We ran r2SCAN+rVV10 on C6H4ClIO [No. 14] and found that its O-site Vzz is 14.3 ×10²¹ V/m², its EFG asymmetry parameter η at the O site is 0.80, its size of the O NMR quadrupolar coupling CQ is 8.88 MHz, its highest-frequency O NQR line is 2.43 MHz, its I-site Vzz is 115 ×10²¹ V/m² and its EFG asymmetry parameter η at the I site is 0.08. When MnFe14Si [No. 65] is calculated with DFT (r2SCAN), the Mn-site Vzz is 4.17 ×10²¹ V/m², the EFG asymmetry parameter η at the Mn site is 0.09, the size of the Mn NMR quadrupolar coupling CQ is 33.3 MHz, the highest-frequency Mn NQR line is 9.96 MHz, the Si-site Vzz is 0.40 ×10²¹ V/m² and the EFG asymmetry parameter η at the Si site is 0.50. We ran r2SCAN+rVV10 on RbZnCl3 [No. 36] and found that its Rb-site Vzz is 2.66 ×10²¹ V/m², its EFG asymmetry parameter η at the Rb site is 0.19, its size of the Rb NMR quadrupolar coupling CQ is 8.59 MHz, its highest-frequency Rb NQR line is 4.32 MHz, its Zn-site Vzz is -4.47 ×10²¹ V/m² and its EFG asymmetry parameter η at the Zn site is 0.32. When LiHg2IO6 [No. 148] is calculated with DFT (r2SCAN), the Li-site Vzz is 0.00 ×10²¹ V/m², the I-site Vzz is -0.133 ×10²¹ V/m², the EFG asymmetry parameter η at the I site is 0.00, the size of the I NMR quadrupolar coupling CQ is 2.21 MHz, the highest-frequency I NQR line is 0.663 MHz and the O-site Vzz is 13.3 ×10²¹ V/m². When C9H10Br2O [P-1] is calculated with r2SCAN+rVV10, the O-site Vzz is 17.0 ×10²¹ V/m², the EFG asymmetry parameter η at the O site is 0.68, the size of the O NMR quadrupolar coupling CQ is 10.5 MHz and the highest-frequency O NQR line is 2.94 MHz. We ran DFT (r2SCAN) on Mn4Ni15Si [P4/mmm] and found that its Si-site Vzz is -0.13 ×10²¹ V/m² and its EFG asymmetry parameter η at the Si site is 0.00. When MgMn2AsO4 [No. 15] is calculated with r2SCAN+U, the Mg-site Vzz is 3.44 ×10²¹ V/m², the EFG asymmetry parameter η at the Mg site is 0.30, the size of the Mg NMR quadrupolar coupling CQ is 16.6 MHz, the highest-frequency Mg NQR line is 4.88 MHz, the As-site Vzz is -33.4 ×10²¹ V/m² and the EFG asymmetry parameter η at the As site is 0.08. We ran DFT (r2SCAN) on Pd2ZrGa [No. 59] and found that its Pd-site Vzz is -2.83 ×10²¹ V/m², its EFG asymmetry parameter η at the Pd site is 0.17, its size of the Pd NMR quadrupolar coupling CQ is 45.2 MHz, its highest-frequency Pd NQR line is 13.5 MHz, its Zr-site Vzz is -2.26 ×10²¹ V/m² and its EFG asymmetry parameter η at the Zr site is 0.07. When BiPd2F8 [C2/m] is calculated with r2SCAN+rVV10, the Bi-site Vzz is 16.5 ×10²¹ V/m², the EFG asymmetry parameter η at the Bi site is 0.47, the size of the Bi NMR quadrupolar coupling CQ is 168 MHz and the highest-frequency Bi NQR line is 27.5 MHz. When Tl2MgCr3F12 [No. 166] is calculated with r2SCAN+U, the Tl-site Vzz is -1.38 ×10²¹ V/m², the EFG asymmetry parameter η at the Tl site is 0.00, the Mg-site Vzz is 0.29 ×10²¹ V/m², the EFG asymmetry parameter η at the Mg site is 0.00, the size of the Mg NMR quadrupolar coupling CQ is 1.39 MHz and the highest-frequency Mg NQR line is 0.417 MHz. When ScCr2B2 [No. 139] is calculated with DFT (r2SCAN), the Sc-site Vzz is -2.18 ×10²¹ V/m², the EFG asymmetry parameter η at the Sc site is 0.00, the size of the Sc NMR quadrupolar coupling CQ is 11.6 MHz, the highest-frequency Sc NQR line is 2.48 MHz, the Cr-site Vzz is -2.38 ×10²¹ V/m² and the EFG asymmetry parameter η at the Cr site is 0.00. When CsTlBr2 [No. 166] is calculated with r2SCAN+rVV10, the Cs-site Vzz is -3.38 ×10²¹ V/m², the EFG asymmetry parameter η at the Cs site is 0.00, the size of the Cs NMR quadrupolar coupling CQ is 0.280 MHz, the highest-frequency Cs NQR line is 0.060 MHz, the Tl-site Vzz is 2.65 ×10²¹ V/m² and the EFG asymmetry parameter η at the Tl site is 0.00. We ran r2SCAN+rVV10 on C12H6MnN2O4 [No. 15] and found that its Mn-site Vzz is 1.74 ×10²¹ V/m², its EFG asymmetry parameter η at the Mn site is 0.42, its size of the Mn NMR quadrupolar coupling CQ is 13.9 MHz, its highest-frequency Mn NQR line is 4.04 MHz, its N-site Vzz is -7.85 ×10²¹ V/m² and its EFG asymmetry parameter η at the N site is 0.16. We ran DFT (r2SCAN) on CaGa2P2 [No. 166] and found that its Ca-site Vzz is 0.34 ×10²¹ V/m², its EFG asymmetry parameter η at the Ca site is 0.00, its size of the Ca NMR quadrupolar coupling CQ is 0.335 MHz, its highest-frequency Ca NQR line is 0.072 MHz, its Ga-site Vzz is -6.42 ×10²¹ V/m² and its EFG asymmetry parameter η at the Ga site is 0.00. We ran DFT (r2SCAN) on RbErO2 [R-3m] and found that its Rb-site Vzz is -13.6 ×10²¹ V/m², its EFG asymmetry parameter η at the Rb site is 0.00, its size of the Rb NMR quadrupolar coupling CQ is 44.0 MHz, its highest-frequency Rb NQR line is 22.0 MHz, its O-site Vzz is 0.102 ×10²¹ V/m² and its EFG asymmetry parameter η at the O site is 0.00. We ran DFT (r2SCAN) on SrRh2O4 [No. 62] and found that its Sr-site Vzz is 5.31 ×10²¹ V/m², its EFG asymmetry parameter η at the Sr site is 0.96, its size of the Sr NMR quadrupolar coupling CQ is 39.2 MHz and its highest-frequency Sr NQR line is 6.01 MHz. When KNaLaTaO5 [No. 129] is calculated with DFT (r2SCAN), the Ta-site Vzz is 24.0 ×10²¹ V/m², the EFG asymmetry parameter η at the Ta site is 0.00, the size of the Ta NMR quadrupolar coupling CQ is 1837 MHz and the highest-frequency Ta NQR line is 394 MHz. We ran DFT (r2SCAN) on Y2Cr2Ge2C [No. 12] and found that its Ge-site Vzz is 10.6 ×10²¹ V/m², its EFG asymmetry parameter η at the Ge site is 0.03, its size of the Ge NMR quadrupolar coupling CQ is 50.2 MHz, its highest-frequency Ge NQR line is 8.36 MHz, its C-site Vzz is -3.15 ×10²¹ V/m² and its EFG asymmetry parameter η at the C site is 0.36. When TiSnNbO6 [No. 163] is calculated with r2SCAN+U, the Nb-site Vzz is 4.21 ×10²¹ V/m², the EFG asymmetry parameter η at the Nb site is 0.00, the size of the Nb NMR quadrupolar coupling CQ is 32.6 MHz, the highest-frequency Nb NQR line is 5.43 MHz, the O-site Vzz is 6.89 ×10²¹ V/m² and the EFG asymmetry parameter η at the O site is 0.40. We ran DFT (r2SCAN) on Lu2Si2O7 [No. 96] and found that its Lu-site Vzz is -18.4 ×10²¹ V/m², its EFG asymmetry parameter η at the Lu site is 0.78, its size of the Lu NMR quadrupolar coupling CQ is 1556 MHz, its highest-frequency Lu NQR line is 312 MHz, its Si-site Vzz is -3.15 ×10²¹ V/m² and its EFG asymmetry parameter η at the Si site is 0.69. We ran r2SCAN+rVV10 on C18H15AgN4O4 [No. 2] and found that its Ag-site Vzz is -23.5 ×10²¹ V/m² and its EFG asymmetry parameter η at the Ag site is 0.12. We ran DFT (r2SCAN) on Ca3Au3Sn [No. 12] and found that its Sn-site Vzz is 12.3 ×10²¹ V/m² and its EFG asymmetry parameter η at the Sn site is 0.12. We ran DFT (r2SCAN) on Cu2RhSn [No. 123] and found that its Cu-site Vzz is -4.50 ×10²¹ V/m², its EFG asymmetry parameter η at the Cu site is 0.58, its size of the Cu NMR quadrupolar coupling CQ is 23.9 MHz, its highest-frequency Cu NQR line is 12.6 MHz, its Rh-site Vzz is -6.02 ×10²¹ V/m² and its EFG asymmetry parameter η at the Rh site is 0.00. When Cs2NaLuAt6 [No. 225] is calculated with r2SCAN+rVV10, the Cs-site Vzz is 0.00 ×10²¹ V/m², the Na-site Vzz is 0.00 ×10²¹ V/m², the Lu-site Vzz is 0.00 ×10²¹ V/m², the At-site Vzz is 36.9 ×10²¹ V/m² and the EFG asymmetry parameter η at the At site is 0.00. We ran DFT (r2SCAN) on Au14SnAs [Amm2] and found that its Sn-site Vzz is -2.09 ×10²¹ V/m², its EFG asymmetry parameter η at the Sn site is 0.59, its As-site Vzz is -5.25 ×10²¹ V/m², its EFG asymmetry parameter η at the As site is 0.16, its size of the As NMR quadrupolar coupling CQ is 39.5 MHz and its highest-frequency As NQR line is 19.8 MHz. We ran DFT (r2SCAN) on NiRhP [No. 129] and found that its Ni-site Vzz is 0.68 ×10²¹ V/m², its EFG asymmetry parameter η at the Ni site is 0.00, its size of the Ni NMR quadrupolar coupling CQ is 2.65 MHz, its highest-frequency Ni NQR line is 1.32 MHz, its Rh-site Vzz is 0.22 ×10²¹ V/m² and its EFG asymmetry parameter η at the Rh site is 0.00. When Rb3BiV2O8 [No. 164] is calculated with DFT (r2SCAN), the Bi-site Vzz is 1.97 ×10²¹ V/m², the EFG asymmetry parameter η at the Bi site is 0.00, the size of the Bi NMR quadrupolar coupling CQ is 20.1 MHz, the highest-frequency Bi NQR line is 3.36 MHz, the V-site Vzz is -2.44 ×10²¹ V/m² and the EFG asymmetry parameter η at the V site is 0.00. We ran DFT (r2SCAN) on sulvanite-type Cu3VSe4 and found that its Cu-site Vzz is -1.55 ×10²¹ V/m², its EFG asymmetry parameter η at the Cu site is 0.00, its size of the Cu NMR quadrupolar coupling CQ is 8.26 MHz, its highest-frequency Cu NQR line is 4.13 MHz, its V-site Vzz is 0.00 ×10²¹ V/m² and its Se-site Vzz is -3.27 ×10²¹ V/m². When PbUS3 [No. 62] is calculated with r2SCAN+rVV10, the Pb-site Vzz is 14.2 ×10²¹ V/m² and the EFG asymmetry parameter η at the Pb site is 0.49. When TaNb2VN [No. 123] is calculated with DFT (r2SCAN), the Nb-site Vzz is -2.98 ×10²¹ V/m², the EFG asymmetry parameter η at the Nb site is 0.29, the size of the Nb NMR quadrupolar coupling CQ is 23.1 MHz, the highest-frequency Nb NQR line is 3.82 MHz, the V-site Vzz is -11.5 ×10²¹ V/m² and the EFG asymmetry parameter η at the V site is 0.00. We ran r2SCAN+rVV10 on K2NaIBr6 [P-1] and found that its K-site Vzz is -1.03 ×10²¹ V/m², its EFG asymmetry parameter η at the K site is 0.54, its size of the K NMR quadrupolar coupling CQ is 1.50 MHz, its highest-frequency K NQR line is 0.783 MHz, its Na-site Vzz is 0.75 ×10²¹ V/m² and its EFG asymmetry parameter η at the Na site is 0.38. We ran DFT (r2SCAN) on gamma′-Fe4N and found that its N-site Vzz is 0.00 ×10²¹ V/m².